Calculated properties

A Si atom (in C4H13N2Si; bonded to H and 2 N, and to O of the surface) of reacted SiH(NMe2)3 (split into C4H13N2Si (on Hf and O) and C2H6N (on Hf)) on bare monoclinic-phase HfO2 (001) substrate (adsorption density 0.95 nm⁻²) was studied in PBEsol ΔSCF on r²SCAN+rVV10 geometries (remark: not checked against measurements; the surface is metastable, as it has a lower form; other products may be lower), where its shift in Si 2p3/2 binding energy relative to Si bonded to H and 3 N in SiH(NMe2)3 gas equals 0.56 eV.